As on Si's site next to interstitial Si in diamond cubic Si (Fd-3m) (net spin 0 μB at charge +1 and 1 μB at charge 0) was studied in DFT-HSE06 (remark: it has rearranged away from the named sites; such energies were too low in their lab check), where its E_em for electron capture at q = +1 (vertical, if radiative) equals 0.44 eV, its vertical absorption energy for exciting an electron from the defect at charge 0 to the conduction band equals 1.05 eV, its vertical photoluminescence energy for hole capture at charge 0 equals 0.09 eV and its optical ionization energy (vertical) for hole detrapping from charge +1 equals 0.70 eV. A substitutional Co impurity (Co_C) in diamond (C) (N↑ − N↓ equivalent to 2 μB at q = -1 and 3 μB at q = -2) was studied in DD-r2SCAN (remark: such values missed their lab check), where its E_em for electron capture at q = -1 (vertical, if radiative) equals 0.76 eV, its vertical absorption energy for exciting an electron from the defect at charge -2 to the conduction band equals 1.20 eV, its vertical photoluminescence energy for hole capture at charge -2 equals 4.38 eV and its optical ionization energy (vertical) for hole detrapping from charge -1 equals 4.83 eV. An O monovacancy neighboring a Ti-for-Hf substitution (V_O–Ti_Hf) in m-HfO2 (on O bonded to 3 Hf at 2.08 Å on average, magnetization 0 μB per cell at charge +2 and 1 μB per cell at charge +1) was studied in DFT-r2SCAN (remark: the host also self-traps holes; such energies were too low in their lab check), where its vertical photoluminescence energy for hole capture at charge +1 equals 1.61 eV and its optical ionization energy (vertical) for hole detrapping from charge +2 equals 3.44 eV. An O monovacancy neighboring a Zr-for-Ga substitution (V_O–Zr_Ga) in β-Ga2O3 (occupying the Ga(6 O, mean 2.00 Å) and O(4 Ga, mean 2.01 Å) sites, net magnetization 1 μB in charge state +2 and 0 μB in charge state +1, metastable configuration in charge states +2 and +1) was studied in DFT-r2SCAN (remark: one charge is never the lowest (negative U); the pair isn't bound at some charges; such energies were too low in their lab check), where its E_em for electron capture at q = +2 (vertical, if radiative) equals 0.46 eV and its vertical absorption energy for exciting an electron from the defect at charge +1 to the conduction band equals 2.67 eV. A Cl-for-C substitution neighboring an As-for-Si substitution (Cl_C–As_Si) in 4H-SiC (P63mc) (at h-C and h-Si lattice sites, total magnetization 1 μB for q = +1 and 0 μB for q = 0) was studied in DFT-r2SCAN (remark: depends on the cell's size; such energies were too low in their lab check), where its E_em for electron capture at q = +1 (vertical, if radiative) equals 0.19 eV, its vertical absorption energy for exciting an electron from the defect at charge 0 to the conduction band equals 0.92 eV, its vertical photoluminescence energy for hole capture at charge 0 equals 1.69 eV and its optical ionization energy (vertical) for hole detrapping from charge +1 equals 2.42 eV. A P-for-N substitution (P_N) in wurtzite AlN (P63mc) (N↑ − N↓ equivalent to 1 μB at q = +3 and 0 μB at q = +2) was studied in DD-r2SCAN (remark: the same atoms are lower as another defect; such values missed their lab check), where its E_em for electron capture at q = +3 (vertical, if radiative) equals 4.96 eV and its optical ionization energy (vertical) for hole detrapping from charge +3 equals 1.68 eV. A Mo-for-Ti substitution (Mo_Ti) in rutile TiO2 (P42/mnm) (N↑ − N↓ equivalent to 0 μB at q = +2 and 1 μB at q = +1) was studied in HISS (remark: depends on the cell's size; such values missed their lab check), where its E_em for electron capture at q = +2 (vertical, if radiative) equals 0.51 eV and its vertical absorption energy for exciting an electron from the defect at charge +1 to the conduction band equals 2.89 eV.